Computed values

formula, symmetry, system, measured, functional, remark, formation energy per atom [eV/atom]
Gd₁.₂₅Bi₀.₇₅Sn₂O₇, Fd-3m, random solid solution, -, r2SCAN, "The cell didn't keep the structure that is given, since the atoms of one kind of site moved 0.17 Å together, so its values are those of a distorted form", -2.36
Pt₃Ge₀.₅Al₀.₅, I4/mcm, random solid solution, -, r2SCAN, -, -0.53
Ca2 Rh1 Y1, Amm2, -, -, r2SCAN+rVV10, -, -0.31
Cu₃AsS₀.₄₁₇Se₃.₅₈₃, I-42m, random solid solution, -, r2SCAN, -, -0.20
V0.125Ge0.875O2, P42/mnm, random alloy, -, r2SCAN+U, -, -1.99
V₁.₅Mo₁.₅B₂, P4/mbm, random solid solution, -, r2SCAN, -, -0.63
chalcopyrite ZnSnAs2, I-42d, -, "formation enthalpy = -58.6 kJ/mol, or -0.152 eV/atom", r2SCAN+rVV10, -, -0.25
In₀.₉₂₇La₀.₀₇₃P, F-43m, random solid solution, -, r2SCAN+rVV10, -, -0.39